First-principles data

At the optB88-vdW//rev-vdW-DF2 level, the reaction CH3CH(CH)NC(CH3)NCH(CH)CH3* → CH3CH(C)NC(CH3)NCH(CH)CH3* + H* on Co(0001) (remark: the same calculation in rev-vdW-DF2 missed its lab check) shows a forward activation barrier from the adsorbed reactant of 0.50 eV. According to r2SCAN, N trapped at a vacancy in W [Im-3m] (N coordination: 5 W, incl. E<sub>f</sub>(vacancy), N source: NH<sub>3</sub>, H<sub>2</sub> released) (remark: not checked against measurements) has an E<sub>sol</sub> (no ZPE) of 3.44 eV and a solution energy E<sub>sol</sub> including zero-point energy of 3.02 eV. At the a collision-limit estimate on r2SCAN-D4//PBE0-D3(BJ) level, the gas-phase reaction LaCp2(SH) → LaCp2 + SH (remark: not checked against measurements) shows a log10 of an upper bound on the high-pressure rate constant in s⁻¹ at 200 °C of -26.1, a log10 of an upper bound on the high-pressure rate constant in s⁻¹ at 300 °C of -18.7 and a log10 of an upper bound on the high-pressure rate constant in s⁻¹ at 400 °C of -13.5. According to ωB97M-V//PBE0-D3(BJ), the gas-phase reaction NiBr2 → NiBr + Br has a bond dissociation energy at 298 K (as an enthalpy) of 286.6 kJ mol⁻¹, a reaction Gibbs free energy at 298 K and 1 bar of 250 kJ mol⁻¹, a reaction Gibbs free energy at 500 K and 1 bar of 223 kJ mol⁻¹ and a reaction Gibbs free energy at 700 K and 1 bar of 196 kJ mol⁻¹. At the RPBE on rescaled r2SCAN geometries level, the C-O pair (interstitial C and O off-centre on a vacant Ir site) in Ir [Fm-3m] (108-site supercell, C–O distance 1.25 Å, 3 shared host neighbors, C coordinated by 3 Ir and O by 12 Ir) (remark: not checked against measurements; may include binding to the vacancy beside O; the interaction reaches far, so further shells and periodic images may matter) shows a binding energy of the complex (positive if association is favoured) of 1.041 eV. According to HSE06, oxygen-site carbon (C<sub>O</sub>) in monoclinic ZrO<sub>2</sub> (charge +2, spin 1, on the O site with 3 Zr at a mean 2.09 Å, about C1 symmetry, nucleus: Zr with 6 O at 2.03 to 2.19 Å and 1 C at 2.40 Å, 2.4 Å from the atom with the most spin) (remark: this charge is never the stable one; the ground state is unsure; the isotropic part lacks core polarization) has a ⁹¹Zr anisotropic hyperfine coupling constant b (A∥ = a + 2b) of -5.47 MHz. At the r2SCAN + T-matrix and Boltzmann transport level, As on B's site in zinc-blende BP [F-43m] (neutral, 1e20 defects/cm³) (remark: this method missed its lab check; rough, as its electronic state depends on the k-points) shows a 200 K lattice thermal conductivity of 197 W/m-K, a 400 K lattice thermal conductivity of 107 W/m-K and a 600 K lattice thermal conductivity of 80.0 W/m-K. At the r2SCAN level, an N vacancy near the interface of Si3N4 on the polar faces of GaN (3.3 Å into the GaN from interface 2, the N face, (000-1), of GaN against Si3N4, at a site bonded to 4 Ga) (remark: one site in one model; shallow levels aren't counted) shows a stable charge state at the VBM of GaN of 3 e and a thermodynamically stable charge state at E<sub>F</sub> = E<sub>CBM</sub> in GaN of 0.00 e. According to r2SCAN with half a core hole, an O atom (neighbours In at 2.08 Å (which has 6 O), In at 2.17 Å (5 O), In at 2.18 Å (4 O); 2.82 Å from the defect) at an O vacancy (charge 0; the missing O was bonded to 3 In; nearest metals In at 1.9 Å, In at 1.9 Å, In at 2.0 Å, Ga at 3.5 Å and In at 3.8 Å) in amorphous In-Ga-Zn oxide (In:Ga:Zn = 3:1:1) (1 eV broadening, energy scale calibrated to ZnO's measured peak) (remark: not checked against measurements; a learned potential made the glass) has a X-ray absorption cross-section σ at O K-edge peak 1 of 4 of 1.13 Mb, a X-ray absorption cross-section σ at the 2nd of 4 O K-edge peaks of 0.52 Mb, an O K-edge NEXAFS cross section at the 3rd of 4 maxima of 0.87 Mb and an absolute height of the 4th of 4 oxygen K-edge XAS peaks of 0.60 Mb. At the r2SCAN-D4/SMD//B3LYP-D4 with no outer waters and a literature proton hydration energy level, C<sub>2</sub>H<sub>3</sub>N<sub>3</sub>(aq) ⇌ H⁺(aq) + C<sub>2</sub>H<sub>2</sub>N<sub>3</sub>⁻(aq) (ligand, in any protonation state: 1,2,4-triazole) (remark: the same calculation in ωB97M-V/SMD missed its lab check; the method's mean absolute error on like measurements is 3.4 log units) shows a −log K<sub>a</sub> at 25 °C of 15.1. According to r2SCAN, the nitrogen-silicon pair (N<sub>i</sub>–Si<sub>Hf</sub>) in baddeleyite-type HfO<sub>2</sub> (charge -1, at a 4-fold site of O, C1 symmetry, local vibrational mode: the 3rd highest of 4, mainly a stretch of O-Si) has a kinetic energy distribution (KED) fraction for the more strongly contributing of 2 O atoms located 1.65 Å from the defect Si of 0.44, a mode kinetic energy fraction on O at 1.65 Å from the defect Si atom (lower value of 2 such neighbors) of 0.24, a proportion of the vibrational mode's kinetic energy localised on the silicon of the defect of 0.15 and a squared amplitude of the normalised mass-weighted eigenvector on one O atom at a distance of 1.69 Å from the defect Si of 0.08. At the RPBE//rev-vdW-DF2 level, the decomposition of surface-bound H<sub>2</sub>O to surface-bound OH and hydrogen adatom on Ru(0001) shows a forward activation barrier from the adsorbed reactant of 0.89 eV and a TS energy vs. gas-phase reactant of 0.72 eV. At the PBE0-D3(BJ)/SMD//B3LYP-D4 level, the aqueous cleavage of the Si-O bond of Si(OSiH3)(OH)2-OSiH3 (a cluster model of SiO2) by water (helped by ethylenediamine) (3 further explicit waters, etchant at 1 mol/L, associative path) (remark: this method missed its lab check) shows an effective activation Gibbs energy at 25 °C (maximum rise above the lowest preceding minimum, reactants included) of 61.4 kJ mol⁻¹ and a lg(k/s⁻¹) per bond from Eyring theory at 25 °C and c(etchant) = 1 mol/L of 2.0. According to r2SCAN with HSE06 band edges, gold at an interstitial site (Au<sub>i</sub>) in alpha-quartz SiO<sub>2</sub> (at the chemical-potential limit giving the lowest formation energy, Δμ(Au) = 0 eV (elemental reference)) (remark: a lower state may be missing; an unsure finite-size correction; not checked against measurements) has a formation energy in the +2 charge state with the Fermi level at the valence band maximum of -0.61 eV. According to RPBE, the vacancy-gallium pair (V<sub>Co</sub>–Ga<sub>Co</sub>) in fluorite-type CoSi<sub>2</sub> [Fm-3m] (at the energy minimum of the migration path) (remark: not checked against measurements) has a V<sub>rel</sub> of 5.8 Å^3. At the HSE06 on r2SCAN geometries level, a Ga atom (neighbours O at 1.83, 1.89, 1.91 and 1.96 Å; nearest metal Ga at 3.00 Å; 1.88 Å from the defect) at an O vacancy (charge +1; the missing O was bonded to 3 Ga; nearest metals Ga at 1.6 Å, Ga at 1.9 Å, Ga at 2.3 Å, Ga at 3.0 Å and Ga at 3.7 Å) in amorphous Ga2O3 (remark: not checked against measurements; a learned potential made the glass; this method's Ga and In couplings were 30 to 70% too small in two measured radicals; the isotropic part lacks core polarization; this form is never the stable one in HSE06) shows an isotropic ⁶⁹Ga hyperfine interaction A<sub>iso</sub> of 348 MHz, a ⁶⁹Ga principal hyperfine coupling (smallest in magnitude) of 325 MHz, a gallium-69 principal hyperfine parameter A of intermediate magnitude of 328 MHz and a largest-magnitude principal value of the ⁶⁹Ga hyperfine tensor of 391 MHz. According to r2SCAN, a W atom (bonded to 2 O at 2.08 to 2.22 Å and 8 W at 2.67 to 3.26 Å; in the electrode's outer plane) in a stack of monoclinic HfO2(010) between W(110) electrodes (remark: one small model of the interface) has a q<sub>Bader</sub>(W) in the ground state of 0.45 e. At the ωB97X-D3(BJ) level, the transition state of the gas-phase ligand exchange B(CH3)3 + Si2H6 → BH(CH3)2 + CH3SiH2SiH3 (singlet path) shows a length of the breaking B–C bond of 1.79 Å, a Mayer bond index of the breaking B···C bond of 0.69, a length of the breaking Si–H bond of 1.73 Å, a Mayer bond index of the breaking Si···H bond of 0.37, a distance between the B and H atoms of the bond being made of 1.25 Å and a MBO of the forming B–H bond of 0.55. At the PBEsol level, the fcc Cu(111)/bcc W(110)/fcc Cu(111) sandwich with 4 atomic layers of W (bottom-to-top order, 9:7:9 commensurate interface supercell (surface cells per layer), max. strain 1.7%, layer-to-layer twist of close-packed rows 7°, then 7°, top electrode twinned with respect to the bottom one) (remark: the same calculation in r2SCAN missed its lab check; an idealized interface) shows a thermodynamic work of adhesion, W/upper Cu interface of 4.04 J/m². According to ωB97M-V//ωB97X-D3(BJ), the gas-phase oxidative addition Rh(hfac)(CO)2 + H2 → RhH2(hfac)(CO)2 (hfac: hexafluoroacetylacetonate) has a transmission coefficient κ (Eckart tunneling, highest TS, 100 °C) of 1, a transmission coefficient κ (Eckart tunneling, highest TS, 200 °C) of 1, a transmission coefficient κ (Eckart tunneling, highest TS, 300 °C) of 1 and a transmission coefficient κ (Eckart tunneling, highest TS, 400 °C) of 1. According to r2SCAN, HfO<sub>2</sub>:(In,Nb) in the polar Pca2₁ phase, on 12.5% and 12.5% of cation sites respectively (unstressed, one Hf<sub>24</sub>In<sub>4</sub>Nb<sub>4</sub>O<sub>64</sub> special quasi-random structure, single-domain, long axis labelled 1, positive 3 along the polarization relative to the fluorite parent phase) (remark: not checked against measurements) has a piezoelectric tensor element e33 of -1.57 C m⁻², a piezoelectric tensor element e31 of -2.89 C m⁻², a piezoelectric tensor element e32 of -1.75 C m⁻², a piezoelectric tensor element e15 of -0.47 C m⁻² and a piezoelectric tensor element e24 of 0.65 C m⁻². At the optB88-vdW//rev-vdW-DF2 level, MoO(NH)Cl<sub>2</sub>* → MoOCl<sub>2</sub>* + NH* on the Mo/N-terminated β-Mo<sub>2</sub>N(001) surface (remark: this method puts whole depositions too far uphill) shows a reaction energy at infinite separation of the adsorbed species of 0.39 eV. At the ωB97M-V//ωB97X-D3(BJ) level, the gas-phase dissociative ionization e⁻ + ZnClBr → ZnBr + Cl⁺ + 2 e⁻ (remark: not checked against measurements) shows a thermochemical threshold at 0 K of 17.36 eV. At the LDA level, perovskite SrTiO<sub>3</sub> with 4 Sr replaced by Ba in a supercell of 8 formula units (one quasi-random cell, (001) film at +3% biaxial strain, space group Ama2, pseudocubic axes a ≤ b) (remark: not checked against measurements; for one orientation of the dopants; the cell is polar, so this may be a frozen ferroelectric's response; omits the quantum motion that keeps real SrTiO3 non-polar; includes local shifts around the defects) shows an ionic polarisation (point-charge model, formal valences) of 30.2 μC cm⁻².